First-principles data

- amorphous InGaZnO4 of low density (5.53 g/cm³), O atom (bonded to 1 In, 1 Ga and 1 Zn; 3.14 Å from the defect) at an O vacancy (charge +2; the missing O was bonded to 3 In and 1 Ga; nearest metals In at 1.7 Å, Ga at 2.5 Å, In at 2.5 Å, In at 2.6 Å and Zn at 3.0 Å): DFT (r2SCAN) (remark: such values missed their lab check; a learned potential made the glass; includes a lasting rearrangement of the glass) ¹⁷O QCC (C_Q) -5.01 MHz, asymmetry parameter η of the electric field gradient tensor 0.56